Calculated properties

Formula	Space group	Case	Functional	Ionization energy [eV]
tetragonal AgIn₃Sb₂Te₂	P4̄m2	(001) surface	r2SCAN+rVV10	5.39
orthorhombic YbBr₂	Pnnm	(100) surface	r2SCAN	3.81
LiGaGeO4	Imma	(110) surface	r2SCAN	6.61
Al2PbTe	I-42d	(110) surface	r2SCAN+rVV10	4.49
stannite Cu₂CdGeTe₄	-	(001) surface	r2SCAN+rVV10	4.83
CdZn2O3	Cc	(010) surface	r2SCAN+rVV10	5.72
orthorhombic CaLa₂O₄	Cmce	(100) surface	r2SCAN	5.28
orthorhombic CaCo₂O₄	Pmmn	(201) surface, no spin	r2SCAN+U	5.27
monoclinic K₄RuO₅	C2	(001) surface	r2SCAN	1.92
Ba3P2S8	P-3m1	(10-11) surface	r2SCAN	5.41
tetragonal Cd₄O₃Se	I4̄2m	(102) surface	r2SCAN	5.85
monoclinic Sc₂GeSe₄	C2/m	(100) surface	r2SCAN+rVV10	5.12